Simulation summary

DFT (PBEsol) run on C40 NbSi2 [P6422], (0001) surface, 8.8 Å film finished: density of states within about 0.2 eV of the Fermi level = 0.762 states/eV per atom
SevenNet-l3i5 (machine-learned potential) run on SrMgHfTiO6 [Pmm2] finished: formation energy = -3.03 eV per atom